DFT results

* K3LiCe2S6 [C2/m]: r²SCAN+rVV10 nearest neighbours (Ce–S) 2.73 Å, nearest neighbours (Li–S) 2.82 Å, nearest neighbours (K–S) 3.13 Å